1. PbO₂ (space group Pnma), Li at the Pb position, site fraction 1/8: DFT-PBEsol substitution energy E_sub 3.80 eV
2. Mg3Sn5O8 (space group Cmm2), sheet, 2 layers: r2SCAN+rVV10 (remark: doubtful) EA 3.54 eV